First-principles data

formula & symmetry & system & theory & volume [A^3/atom] \\
\hline
Ti2RuSi2 & Immm & -0.8% biaxial strain in the (001) plane & r²SCAN+SOC & 14 \\